EtSH adsorbed on hydroxylated bixbyite In2O3(111), with 3.4 bridging OH per nm², coverage 0.56 per nm², intact / r2SCAN+rVV10 (remark: at best metastable, as a reacted form is lower in r2SCAN+rVV10) / surface deformation energy 0.12 eV / ΔE_def of the adsorbate 0.01 eV / interaction energy of the strained adsorbate and surface in the distortion/interaction analysis -0.97 eV / nonlocal dispersion contribution to the adsorption energy -0.32 eV
the gas-phase dissociation GeMe2(vinyl) → GeMe2 + C2H3 / ωB97M-V//ωB97X-D3(BJ) (remark: not checked against measurements; a structure keeps a stray imaginary mode) / bond dissociation energy at 0 K 2.40 eV
InGaZnO4 in the amorphous state, Ga atom (with a share of the trapped electrons; neighbours O at 1.92, 1.96 and 1.97 Å; nearest metal Zn at 2.46 Å; 2.87 Å from the defect) at an O vacancy holding one H (charge -1; as H on metal; the missing O was bonded to 1 In, 2 Ga and 1 Zn; nearest metals Zn at 1.8 Å, Ga at 2.2 Å, Ga at 2.4 Å, In at 2.5 Å and Ga at 2.9 Å) / LAK ΔSCF on r2SCAN geometries (remark: not checked against measurements; a learned potential made the glass; it may ionize in a larger cell; metals trap two of the electrons, and in HSE06 such forms are almost never as stable as charge +1; includes a lasting rearrangement of the glass; without the cell's charged background, about 0.2 eV higher per unit of positive charge) / gallium 2p core-level binding energy minus its mean value in the film without defects -0.30 eV
Ni2GeP (Pbcm), r2SCAN structure, axes c < b < a / PBEsol / average Fermi velocity 5.74 ×10⁵ m/s
Al3O3N in the amorphous state, one He atom, at one cell's bottleneck, in a ring of 4 Al, 1 N and 3 O atoms, centred 1.7 Å from the nearest atom of the undisturbed glass, closest contact He to Al 1.87 Å, at the transition state / r2SCAN+rVV10 (remark: a learned potential made the glass) / harmonic vibrational frequency of the guest's highest mode with the glass atoms frozen 890 cm^-1 / 2nd highest harmonic eigenfrequency of the guest with the glass immobilised 640 cm^-1
short-circuited Pt(111)/wurtzite Al0.67Sc0.33N(0001)/Pt(111) capacitor, 8 cation planes thick, ordered alloy with zigzag chains of the rarer cation, fcc Pt strained to fit the film, abrupt single-domain model, with 1/3 N added for each outermost cation at its top interface, polarized toward the top interface, planes counted from the interface that the polarization points away from / r2SCAN+rVV10 (remark: not checked against measurements) / average atoms-in-molecules (AIM) charge per cation in cation layer 1 2.23 e / average atoms-in-molecules (AIM) charge per cation in cation layer 2 2.23 e / average atoms-in-molecules (AIM) charge per cation in cation layer 3 2.23 e / average atoms-in-molecules (AIM) charge per cation in cation layer 4 2.23 e / average atoms-in-molecules (AIM) charge per cation in cation layer 5 2.23 e / average atoms-in-molecules (AIM) charge per cation in cation layer 6 2.23 e
fluorinated alpha-Al2O3(0001), 15.3 F/nm², ligand transfer F* + Ga(CH3)3 → CH3* + GaF(CH3)2, which hands CH3 to a top Al atom (originally bonded to 3 O and 3 F), cell area 1.37 nm² / transition-state theory on r2SCAN+rVV10 (remark: this method missed its lab check on barriers; the products lie above the transition state) / log10 of the rate constant (s⁻¹) from the adsorbed state at 150 °C -6.9 / log10 of the rate constant (s⁻¹) from the adsorbed state at 250 °C -3.1 / log10 of the rate constant (s⁻¹) from the adsorbed state at 350 °C -0.6
Si(001) surface with a 2×1 surface unit cell and H termination, reaction PH3(g) + H* → PH2* + H2(g) (exchange with a surface group; the two bonds swap partners) at a surface Si atom, surface supercell of 2.36 nm² / r2SCAN+rVV10 (remark: not checked against measurements) / adsorption energy before reaction (negative if bound) -0.20 eV / E(separated products) − E(separated reactants) -0.27 eV / reaction energy to the adsorbed product state, referenced to the separated reactants, before desorption -0.30 eV / E_des of the gaseous product 0.03 eV